Task: estimate the rev-vdW-DF2 result for the band of the C-H stretch of CH bonded to two C and Ru (the lower in wavenumber of 2 such; 4 modes per cell) at the reacting site after the step RuCp2 → Ru(C5H5)* + C5H5* on bare Ru(0001) (1.0 nm² cell) (remark: the product may have lower forms).
Answer: average length of the bonds undergoing the stretching vibration 1.094 Å

Task: estimate the rev-vdW-DF2 result for the band of the Ga-C stretch of CH3 bonded to Ga (one mode per cell) at the reacting site before the step AlMe2* → AlMe* + Me* (earlier: AlMe3 monomer dissociates at its bond to Me) on uncovered amorphous InGaZnO₄ (1.2 nm² cell) (remark: one small patch, and a learned potential made the glass).
Answer: average length of the bonds undergoing the stretching vibration 1.953 Å